DFT results

DFT (r2SCAN) predicts that tetragonal Ni₄Co₂Zr in I4/mmm has a shear modulus μ of 77.7 GPa, a Young's modulus of 206 GPa, a Poisson coefficient of 0.32, a density of 8.69 g/cc, a B of 195 GPa and a universal anisotropic index of 0.36.

DFT (r2SCAN) gives TiWB in Cmcm a shear modulus μ of 142 GPa, a Young's modulus of 358 GPa, a Poisson coefficient of 0.26, a density of 11 g/cc, a B of 251 GPa and a universal anisotropic index of 0.20.

DFT (r2SCAN) predicts that rhombohedral Ga₂Fe₇Sc₃ in R3̄m has a shear modulus μ of 76.3 GPa, a Young's modulus of 187 GPa, a Poisson coefficient of 0.22, a density of 6.28 g/cc, a B of 113 GPa and a universal anisotropic index of 0.09.

DFT (r2SCAN) gives black dioptase (CuSiO3) in R-3 a shear modulus μ of 34.9 GPa, a Young's modulus of 92.5 GPa, a Poisson coefficient of 0.33, a density of 2.98 g/cc, a B of 88.4 GPa and a universal anisotropic index of 1.3.